Crystal	Symmetry	Case	Functional	Remark	Result
Nb	Im-3m, no. 229	exchange of a solute Cu atom with a neighboring Nb vacancy, jump vector (0.5, 0.5, 0.5) in fractional coordinates, jump length 2.86 Å	r²SCAN	not checked against measurements	migration barrier 0.93 eV
bixbyite In2O3	-	V_In–Zn_In complex, in the most stable geometry along its diffusion pathway	r²SCAN	the pair may not be bound; a rival form or path lies close; an unsure charge correction; not checked against measurements	relaxation volume for q = -4, EF at the VBM 7.3 Å^3; relaxation volume in charge state -4 with the Fermi level at the conduction band minimum -14.3 Å^3
bare MgO(100) surface	-	recoil ejection of O from the surface, kick 25° from the outward normal at a random open azimuth to the O atom, which has 5 O-Mg bonds to the surface and is outermost, 1.41 nm² cell at 0 K	r²SCAN molecular dynamics	not checked against measurements; from the kinematics of one elastic head-on hit from behind, so not a sputtering threshold	binary-collision lower limit on the He ion energy needed for the threshold recoil 19.6 eV; binary-collision lower limit on the Ne ion energy needed for the threshold recoil 12.7 eV; binary-collision lower limit on the Ar ion energy needed for the threshold recoil 15.3 eV; binary-collision lower limit on the Kr ion energy needed for the threshold recoil 23.2 eV; binary-collision lower limit on the Xe ion energy needed for the threshold recoil 32.3 eV; incident e⁻ energy at the onset of ejection by direct momentum transfer 84.3 keV
CaF2(111)	-	reaction Ca(CH3)* + F* → Ca vacancy + CaF(CH3)(g) at a top Ca atom (originally bonded to 7 F), 1.52 nm² supercell	RPBE//r²SCAN+rVV10	not checked against measurements	etch product desorption energy 4.18 eV
hydrogen interstitial defect in a-Ga-Zn-O, Ga/Zn = 1/2	-	realization no. 6 of the 156-atom cell, electron chemical potential at the CBM, atomic reference ½H2	HSE06 (relaxed in HSE06)	a learned potential made the glass; not checked against measurements	minimum formation energy among the sites for charge +1 -0.53 eV; most-stable-site formation energy (charge -1, only hydridic H counted at -1) -0.19 eV
Cu2O(100) with 5.6 bridging OH per nm² (a model of copper's native oxide)	-	reaction Mo(cht)(CO)3 → Mo(cht)(CO)2* + CO (Mo(cht)(CO)3 = tricarbonyl(cycloheptatriene)molybdenum), 1.43 nm² cell, gas at 10 Pa	transition-state theory on r²SCAN+rVV10	not checked against measurements	Arrhenius activation energy for desorption of the gaseous product at 250 °C 0.49 eV; log10 of the prefactor of desorption of the gaseous product in s⁻¹ at 250 °C 15.9; log10 k in s⁻¹ for the product desorption step at 250 °C 11.1
alpha-cristobalite SiO2 (101) surface, single silanol coverage 4.9 /nm²	-	reaction O-SiMe2(NMe2)* + MeOH → O-SiMe2(OMe)* + HNMe2 (co-reactant's ligand exchange; following O-H* + SiMe2(NMe2)2 → O-SiMe2(NMe2)* + HNMe2; the grafted Si is bonded to one O of the surface), 1.63 nm² supercell	ωB97M-V//r²SCAN+rVV10 with a CCSD(T) cluster correction	not checked against measurements; the by-product is still bonded	E(adsorbed products) − E(separated reactants), before desorption 0.26 eV
dissociation of adsorbed HCHO into adsorbed HCO and H on Ru(10-15)	-	-	r²SCAN+rVV10//rev-vdW-DF2	the same calculation in rev-vdW-DF2 missed its lab check	intrinsic activation energy of the surface step, from the adsorbed reactant 0.19 eV; apparent activation barrier, referenced to the gas-phase reactant -1.87 eV
Cr(CO)6 on the bare tungsten (110) surface	-	molecularly adsorbed at 0.88 per nm²	rev-vdW-DF2	at best metastable, as a reacted form is lower in r2SCAN+rVV10	shortest bond length between an C atom of the adsorbate and an W atom of the surface 2.13 angstrom
(100) crystal plane of beta-phase ZrF4, as a surface	-	reaction ZrBr3* + F* + SiBr4(g) → ZrBr4* + SiFBr3(g) at a top Zr atom (originally bonded to 6 F), 1.54 nm² supercell	ωB97M-V//r²SCAN+rVV10	not checked against measurements; a state may be metastable	energy of reaction for ligand uptake 0.47 eV
the gas-phase reaction ZrF4 + H2S → ZrF3(SH) + HF	-	-	ωB97M-V//PBE0-D3(BJ)	not checked against measurements	enthalpy of reaction at 298 K 96.1 kJ mol⁻¹; reaction Gibbs free energy at 298 K and 1 bar 90 kJ mol⁻¹; reaction Gibbs free energy at 500 K and 1 bar 87 kJ mol⁻¹; reaction Gibbs free energy at 700 K and 1 bar 84 kJ mol⁻¹
isomerization of the cyclic adsorbate cyclo[C(CC)CHCHCHCH]* to ring-opened CHCHCHCHCCC* on Mo(110)	-	-	RPBE//rev-vdW-DF2	not checked against measurements	reaction energy for separately adsorbed reactants and products -0.11 eV
the reaction TiCp2* + H* → Ti(Cp)* + CpH* on N/Ti-terminated TiN(100)	-	-	r²SCAN+rVV10//rev-vdW-DF2	the same calculation in rev-vdW-DF2 missed its lab check; the saddle is only one stage's, and another may be higher; DFT didn't follow the whole path	Ea relative to separately adsorbed reactants 1.20 eV
Ni + Cs system (two neutral atoms in free space)	-	zero of energy at infinitely separated atoms, lowest electronic state obtained	scalar-relativistic Hartree-Fock	not checked against measurements	pair potential V(r) at r = 2.2 Å 3.885 eV
amorphous InGaZnO4 with 6.9 OH per nm²	-	surface O atom (bonded to Ga, and to Si of the adsorbate; 0.6 Å below the adsorbate-free surface's top heavy atom) beside the adsorbed product of the step O-H* + Si(OEt)4 → O-Si(OEt)3* + EtOH, coverage 0.86 per nm²	HSE06 ΔSCF on r²SCAN+rVV10 geometries	its lab check passed, but had no case like this; one small patch, and a learned potential made the glass; the surface is metastable, as it has a lower form; the product may have lower forms	binding energy Eb of the oxygen 1s level with respect to the vacuum level of the surface without adsorbates (calibrated to one measured line) 535.85 eV; O 1s relative binding energy (substrate line set to zero) 1.32 eV
amorphous gallium zinc oxide with an atomic Ga:Zn ratio of 1:5	-	O atom (bonded to 1 Ga and 2 Zn; 3.79 Å from the defect) at interstitial H (charge -1; as H on metal; nearest metals Zn at 1.6 Å, Zn at 1.8 Å, Zn at 1.9 Å, Zn at 3.3 Å and Zn at 3.4 Å)	r²SCAN	not checked against measurements; a learned potential made the glass; usually not the lowest form at this charge; without the cell's charged background, about 0.2 eV higher per unit of positive charge; with the core hole its sign may differ	initial-state contribution to the O 1s binding energy shift from the average over O atoms in the defect-free film -0.24 eV; initial-state ΔBE(O 1s) vs. the same atom without the defect 0.12 eV
GeH4 adsorbed on H-terminated Si(110), with one H on each top Si atom	-	molecularly adsorbed at 0.80 per nm²	r²SCAN+rVV10	-	shortest non-bonded adsorbate Ge to surface H distance 3.07 angstrom; maximum change in Ge–H bond length upon adsorption 0.003 angstrom
reaction H2* + F* → HF* + H* on Al-terminated RuAl(100)	-	-	rev-vdW-DF2	not checked against measurements	reaction energy for separately adsorbed reactants and products 1.57 eV
free-standing (001) slab of antipolar orthorhombic (Pbca) Hf0.5Zr0.5O2 with 6 cation layers	-	Miller indices referred to a 10.0 × 5.2 × 5.1 Å cell, alternating Hf and Zr planes, under +1.5% biaxial strain, clean surfaces	r²SCAN+rVV10	not checked against measurements	in-plane stress along the 5.32 Å cell edge in the bulk crystal at the same strain (tensile positive) 7.67 GPa; bulk in-plane stress normal to the 5.32 Å cell axis at the film's strain (negative if compressive) 6.82 GPa; magnitude of the in-plane shear stress along the 5.32 Å cell edge in the bulk crystal at the same strain 0.01 GPa; diagonal component of the surface stress tensor along the 5.32 Å cell edge (tension positive) 0.01 N/m; surface stress f⊥ (perpendicular to the 5.32 Å cell edge, positive for tension) -3.10 N/m; absolute shear surface stress along the 5.32 Å lattice vector 0.02 N/m
clean Au(111)	-	ordered monolayer of the thiol C12H26S (R-SH → RS* + ½ H2, R = dodecyl), 5.49 molecules per square nanometre, with 2 in the computational cell	BEEF-vdW on rev-vdW-DF2 geometries	this kind of calculation missed its lab check; without the metal adatoms that real thiolates bind; such changes were mostly too negative; without the herringbone reconstruction	work function change upon coating -0.88 eV
appearance of O⁺ from gaseous WOCl4(AsH3) under electron impact (co-products: WCl4(AsH3) + 2 e⁻)	-	-	B2GP-PLYP-D3(BJ)//ωB97X-D3(BJ)	not checked against measurements	thermochemical threshold Eth(0 K) 19.76 eV
cleavage of adsorbed C2H5 into adsorbed CH3CH and one H adatom on the Si-terminated (021) face of TiSi2 in the C49 structure (lattice constants ordered a < c < b)	-	-	harmonic transition-state theory on optB88-vdW//rev-vdW-DF2	the same calculation in rev-vdW-DF2 missed its lab check on barriers	log₁₀ of the forward rate constant kf (s⁻¹) at 200 °C 4.0; log₁₀ of the forward rate constant kf (s⁻¹) at 300 °C 5.5; log₁₀ of the forward rate constant kf (s⁻¹) at 400 °C 6.6; log₁₀(k_−1/s⁻¹), reverse step, per site with θ = 1 for each reacting adsorbate, T = 300 °C 8.7
gaseous Nb(NMe2)2⁻	-	triplet, anion of: bis(dimethylamido)niobium	PBE0-D3(BJ)//ωB97X-D3(BJ)	-	electronic energy difference E(quintet) − E(triplet) 0.07 eV
an isolated pair of neutral Ne and Al atoms	-	lowest electronic state found, relative to the separate atoms	scalar-relativistic MP2	not checked against measurements	pair potential V(r) at r = 0.4 Å 634.3 eV; pair potential V(r) at r = 0.45 Å 466.4 eV; pair potential V(r) at r = 0.5 Å 354.9 eV; pair potential V(r) at r = 0.6 Å 226.5 eV; pair potential V(r) at r = 0.7 Å 149.4 eV; pair potential V(r) at r = 0.8 Å 88.35 eV